First-principles data

r2SCAN predicts that a neutral Mo-on-Ti antisite in Zr2TiMoC4 in R3m (32-atom cell, from the pure elements) has a defect formation energy of 1.83 eV.
HISS predicts that chlorine-site fluorine (F_Cl) in orthorhombic ZrI₂Cl in Amm2 (dopant: F, 25%) (remark: doubtful) has a computed widest gap near the Fermi level of 1.070 eV.